Computed values

WMoCr, (100) film, about 9 Å thick (on the ordered crystal's own axes) by PBEsol → work function 4.2 eV
Ni5Al (P-62m), (10-10) surface, 7.4 Å film by HSE06 → work function 4.3 eV
Pd7Cu4Ga(10-10) slab (P-3m1), 11.0 Å thick film by rev-vdW-DF2 → work function 4.9 eV
LuNi(010) slab (Pnma), 6.0 Å thick film by SOGGA → work function 3.7 eV
BaPd2Al5 (Immm), (010) surface, 14.6 Å film by r²SCAN+SOC → work function 3.4 eV
Pd6SnTe2(100) slab (I4mm), 8.0 Å thick film by r2SCAN → work function 4.7 eV
CaNi4Sn6(001) slab (I-42m), 14.0 Å thick film by r²SCAN+rVV10 → work function 4.5 eV
Heusler ScPd2In(110) slab, 4.6 Å thick film by r2SCAN → work function 3.8 eV
V3Al(110) slab (P4/mmm), 4.3 Å thick film by LDA → work function 4.9 eV
TaNb3C2N2(11-20) slab (P-6m2), 7.5 Å thick film by PBEsol → work function 4.1 eV
LaIrRhSb2(100) slab (P4/nmm), 4.6 Å thick film by vdW-DF-cx → work function 3.6 eV
YZn3(001) slab (Pnma), 5.0 Å thick film by r2SCAN → work function 3.2 eV
MnFeS3 (P21/m), (100) surface, 11.1 Å film by PBEsol → work function 5.3 eV
RuPt(110) slab (P4/nmm), 7.6 Å thick film by HSEsol → work function 5.4 eV
CrRh2, (010) film, about 14 Å thick ({10-10} on the underlying hexagonal axes), with Ir for the outermost Rh by WC → work function 5.6 eV
Au3InSb2(100) slab (I4/mmm), 4.0 Å thick film by LDA (remark: doubtful) → work function 4.8 eV
YFe4Sn6(001) slab (I-42m), 14.1 Å thick film by PBEsol (remark: doubtful) → work function 4.6 eV
RhPt3In(001) slab (Cmcm), 5.9 Å thick film by rev-vdW-DF2 → work function 5.4 eV
CaPtP(11-20) slab (P63/mmc), 4.0 Å thick film by r²SCAN+SOC → work function 4.0 eV
NiAl6(10-11) slab (R-3), 13.8 Å thick film by LDA → work function 4.2 eV
Ag8Al(100) slab (I4/mmm), 12.8 Å thick film by AM05 → work function 3.9 eV
BaLaAu4(11-20) slab (P6/mmm), 9.5 Å thick film by r²SCAN+SOC → work function 3.4 eV
TiSn4Se10 (C2/m), 2D sheet, thickness 1 layer by LDA → work function 5.8 eV
Sc6Zr2Ag, (10-10)-oriented slab, ~15 Å thick, indexed on the ordered crystal's axes, outermost Sc replaced by Lu by HSE06 → work function 3.6 eV
NiSnSb2(11-20) slab (P3m1), 8.2 Å thick film by r2SCAN → work function 4.3 eV
ordered Zr0.75Ti0.25As(11-20) slab (P3m1), 7.5 Å thick film by r2SCAN → work function 4.1 eV
CaCl2-type platinum(IV) oxide(110) slab, 9.5 Å thick film by BLYP → work function 6.4 eV
Sc2ZrO (Cmmm), (100) surface, 4.8 Å film by LDA → work function 3.0 eV
ScPd4Au5(001) slab (P-1), 12.1 Å thick film by N12 → work function 4.7 eV
Ti5MnRh4(101) slab (P4/mmm), 8.7 Å thick film by r2SCAN (remark: doubtful) → work function 3.9 eV
LaAu2ZnGa(100) slab (I-4m2), 6.5 Å thick film by PBEsol → work function 4.0 eV
Au3In5Sb(010) slab (Imm2), 7.0 Å thick film by HSE06 (remark: doubtful) → work function 4.1 eV